{"compound": "CH3C(C)CHC(CH2)CH3/Ru(0001) adsorption system", "method": "rev-vdW-DF2", "remark": "this method missed its lab check", "formation energy relative to CH4(g) and H2(g) [eV]": 4.32}
{"compound": "MoN/Mo(110) adsorption system", "method": "optB88-vdW//rev-vdW-DF2", "remark": "the same calculation in rev-vdW-DF2 missed its lab check", "formation energy relative to Mo(s), NH3(g) and H2(g) [eV]": 0.02}